Calculated properties

According to HSE06, orthorhombic Cu$_5$Ge (100) (Cmmm, No. 65) (5.5 Å film) has a calculated band gap E$_g$ of 0.0 eV.